Computed values

crystal	space group	system	method	remark	surface energy per unit area [J m⁻²]
ScNiAl4	P21/m	(110) surface, 11.4 Å film	AM05	doubtful: it includes the strain energy of another functional's geometry	1.85
Al₃Ag	Pmmn	(010) surface, 4.0 Å thick film	PET-MAD-S 1.6 (machine-learned potential)	-	1.08